Computed values

HSE06 + one-dimensional multiphonon theory predicts that Sn on Y's site in cubic Y2O3 in Ia-3 (on the Y site with 6 O neighbours at a mean 2.28 Å, net spin 1 μB at charge 0 and 0 μB at charge -1) (remark: one charge is never the lowest (negative U); such values missed their lab check badly, and real capture can be far faster) has a direct multiphonon-emission cross section for conduction-band electron capture at 300 K, q = 0 of 5.6e-15 cm², a direct multiphonon-emission cross section for conduction-band electron capture at 150 K, q = 0 of 3.4e-15 cm², a direct multiphonon-emission cross section for conduction-band electron capture at 450 K, q = 0 of 9.5e-15 cm², a nonradiative electron capture coefficient at 300 K, direct multiphonon emission, for a center initially in charge state 0 of 9e-08 cm³/s and an apparent activation energy for thermally activated electron capture, from σn(T) near 300 K, capture at charge 0 of 0.03 eV.
DFT-r2SCAN predicts that interstitial boron in tetragonal Ti₂N in P4₂/mnm, #136 (B incorporated from B₂H₆ with loss of H₂, at its preferred site coordinated to 6 Ti and 2 N) (remark: not checked against measurements) has a solution energy without ZPE correction of 0.69 eV and a solution energy E_sol including zero-point energy of 0.36 eV.
DFT-r2SCAN predicts that Ag at the Σ3 (111)[1-10] symmetric tilt grain boundary in bcc W (one solute atom per 0.70 nm²) (remark: not checked against measurements) has a solute energy at the fracture surface, left in place after cleavage, relative to substitutional solution in bulk W (negative = segregates) of -2.68 eV.
PBEsol on HSE06 geometries predicts that In on Ga's site next to Mg on Ga's site in wurtzite GaN in P63mc (charge 0, spin 1/2, about C1 symmetry, nucleus: Ga with 4 N at 1.91 to 1.96 Å, 1.91 Å from the atom with the most spin, the highest in isotropic coupling's size of 3 such) (remark: may not be the lowest state of this charge; the cell is far too small for this state; not a gapped ground state in this method; sensitive to the k-mesh) has a nuclear quadrupole coupling constant (NQCC) of gallium-69 of -11.3 MHz and a local spin population from Voronoi analysis of 0.000 electrons.
binary-encounter-Bethe (BEB) theory on G0W0 levels//ωB97X-D3(BJ) gives gaseous CO2 (name: carbon dioxide) (remark: this method missed its lab check) a maximum total ionisation cross section by electron impact of 4.11 Å².
optB88-vdW//rev-vdW-DF2 gives the reaction Cu(P(CH3)3)(acac)* → Cu(acac)* + P(CH3)3* on Al-terminated θ-CuAl2(001) precovered with 15.9 Al per nm² (1.83 nm² cell, acac: acetylacetonate) (remark: the same calculation in rev-vdW-DF2 missed its lab check on clean surfaces' barriers) an apparent activation barrier, referenced to the gas-phase reactant of -2.59 eV.
DFT-r2SCAN gives a defect pair of a substitutional lanthanum impurity at the zirconium site and a substitutional nitrogen impurity at the oxygen site in m-ZrO₂ (q = 0, 4-fold coordinated O site, host O–Zr bond lengths 2.15–2.27 Å) (remark: such values missed their lab check) an initial-state shift in O 1s core-electron binding energy (ΔCEBE) from its perfect-crystal value, for a single atom 3.2 Å from the defect center of -0.41 eV, an oxygen 1s initial-state core-level shift (CLS) in binding energy with respect to the pristine crystal, for the one atom with the lower value among 2 inequivalent types 3.3 Å from the center of the defect of -0.11 eV, an initial-state O 1s core-level shift (CLS, binding-energy scale) from pristine bulk for one atom in the shell 3.3 Å from the defect center, higher in value of the shell's 2 site classes of 0.02 eV, an initial-state shift in O 1s core-electron binding energy (ΔCEBE) from its perfect-crystal value, for a single atom 3.5 Å from the defect center of -0.12 eV and an initial-state shift in O 1s core-electron binding energy (ΔCEBE) from its perfect-crystal value, for a single atom 3.6 Å from the defect center of -0.27 eV.
r²SCAN+rVV10//rev-vdW-DF2 predicts that the surface reaction CH₃CH₂OH_ads → CH₃CHOH_ads + H_ads on Rh(111) with 9.9 × 10¹⁴ cm⁻² of preadsorbed F (slab cell with a surface area of 1.01 nm²) (remark: the same calculation in rev-vdW-DF2 missed its lab check on clean surfaces' barriers; the slab's lower magnetic state isn't used; it binds differently on the clean surface) has a difference in gas-referenced transition-state energy between the covered and clean surfaces (covered − clean) of -0.73 eV.
DFT-r2SCAN predicts that a substitutional carbon impurity at the oxygen site in ordered Hf₀.₅Zr₀.₅O₂ in Pc, #7 (at an O site coordinated by 2 Hf and 2 Zr (mean distance 2.19 Å), magnetic moment 0 μB in charge state +4 and 1 μB in charge state +3, metastable configuration in charge state +4) (remark: it has rearranged away from the named sites) has a ΔQ in the one-dimensional configuration coordinate diagram (+4/+3) of 2.91 amu^½ Å and a maximum atomic displacement between charge states +4 and +3 of 0.19 Å.
transition-state theory on rev-vdW-DF2//r²SCAN+rVV10 predicts that the etch step CH2F2(g) → CH2F (on 1 Al and 1 O) + F (on 1 Al) (CH2F2 breaking its C-F bond) on unterminated a-Al₂O₃ slab (A_cell = 1.11 nm²) (remark: not checked against measurements; one patch of a glass that a learned potential made) has a base-10 logarithm of the reaction rate in s⁻¹ per unoccupied site, starting from the gaseous reactant at 1 Torr and 25 °C of -2.8, a base-10 logarithm of the reaction rate in s⁻¹ per unoccupied site, starting from the gaseous reactant at 1 Torr and 250 °C of -0.9, a base-10 logarithm of the reaction rate in s⁻¹ per unoccupied site, starting from the gaseous reactant at 1 Torr and 600 °C of 0.4, a log10(k/s⁻¹) for barrier crossing from the adsorbed state at 25 °C of -2.1, a log10(k/s⁻¹) for barrier crossing from the adsorbed state at 250 °C of 4.2 and a log10(k/s⁻¹) for barrier crossing from the adsorbed state at 600 °C of 7.6.
DFT-HSE06 predicts that a Ga atom (bonded to 4 O at 1.85 to 1.87 Å; 3.8 Å from the defect's centre; 1.8 Å into the amorphous InGaZn4O7 from the interface) at an O vacancy with added 2 H (charge +4; 2.0 Å into the amorphous InGaZn4O7 from the interface) in a stack of a-HfO₂/a-InGaZn₄O₇ stack (remark: one small model of the interface; includes a wider rearrangement of the stack; the passivant doesn't stay bonded at the defect) has an IAO atomic charge of gallium in the electronic ground state of 1.00 e.
r²SCAN+rVV10//rev-vdW-DF2 gives Al(CH3CH(CH2)CH3)3 adsorbed on Al/Ni-terminated NiAl(110) precovered with 1.8 CH2CHCH2 per nm² (slab cell with a surface area of 1.64 nm²) (remark: the same calculation in rev-vdW-DF2 missed its lab check on clean surfaces) a ΔE_ads (negative for stable adsorption) of -1.42 eV.
DFT-r2SCAN gives Mn at the coincidence interface of Cu(111) with Ta-terminated rock-salt TaN(111) (substituting on the most compressed Cu site, one solute atom per 0.72 nm², matched at 13:9 surface cells, rotated by 13.9°, TaN strained by -2.3% and -2.3%) (remark: not checked against measurements; an idealized interface, with no sites tried inside the TaN; the partner has distorted) a dopant or impurity segregation energy, bulk Cu substitutional site as zero (negative if trapped) of 0.33 eV.
harmonic transition-state theory on r²SCAN+rVV10//rev-vdW-DF2 gives the reaction RuCl* → Ru* + Cl* on Ru/Si-terminated CsCl-type RuSi(110) precovered with 14.4 Si per nm² (slab cell with a surface area of 0.97 nm²) (remark: the same calculation in rev-vdW-DF2 missed its lab check on clean surfaces' barriers; an adsorbed state may be short-lived; the surface itself rearranges) a log10 k_fwd (s⁻¹) at 200 °C of 11.5, a log10 k_fwd (s⁻¹) at 300 °C of 11.7 and a log10 k_fwd (s⁻¹) at 400 °C of 11.8.
DFT-HSE06 predicts that a defect pair of a substitutional hafnium impurity at the germanium site and interstitial hydrogen in α-quartz GeO₂ (charge state 0, total spin 1/2, approximate point group C1) (remark: this charge is never the stable one) has an integrated spin density summed over all Ge sites of 0.45 electrons, an integrated spin density summed over all H sites of 0.02 electrons, an integrated spin density summed over all Hf sites of 0.06 electrons and an integrated spin density summed over all O sites of 0.48 electrons.
HSE06-D3(BJ)//r²SCAN+rVV10 with a ωB97M-V cluster correction gives the reaction O-Ta(NMe2)4* + H2 → O-TaH(NMe2)3* + HNMe2 (co-reactant's ligand exchange; following O-H* + Ta(NMe2)5 → O-Ta(NMe2)4* + HNMe2; the grafted Ta is bonded to one O of the surface) on α-cristobalite SiO2(101) with 4.9 single silanols per nm² (1.63 nm² cell) (remark: not checked against measurements) an adsorption energy E_ads of the reactant (negative = exothermic) of -0.07 eV, a ΔE from infinitely separated reactants to infinitely separated products of 0.67 eV, an energy of the adsorbed products relative to the separated reactants, prior to desorption of -0.34 eV and an energy required to desorb the gaseous product of 1.01 eV.